We ran scalar-relativistic r2SCAN on an isolated neutral Ta–Pb atom pair (most stable electronic state found) and found that its energy of the highest occupied orbital at an internuclear distance of 1.6 Å is -4.30 eV, its energy of the highest occupied orbital at an internuclear distance of 1.8 Å is -4.71 eV, its energy of the highest occupied orbital at an internuclear distance of 2 Å is -4.82 eV, its energy of the highest occupied orbital at an internuclear distance of 2.2 Å is -4.75 eV and its energy of the highest occupied orbital at an internuclear distance of 2.4 Å is -4.42 eV. When an isolated neutral Tc–Re atom pair (most stable electronic state found) is calculated with scalar-relativistic r2SCAN, the energy of the highest occupied orbital at an internuclear distance of 0.35 Å is -3.81 eV, the energy of the highest occupied orbital at an internuclear distance of 0.4 Å is -3.21 eV, the energy of the highest occupied orbital at an internuclear distance of 0.45 Å is -3.35 eV, the energy of the highest occupied orbital at an internuclear distance of 0.5 Å is -3.47 eV, the energy of the highest occupied orbital at an internuclear distance of 0.6 Å is -2.41 eV and the energy of the highest occupied orbital at an internuclear distance of 0.7 Å is -4.05 eV.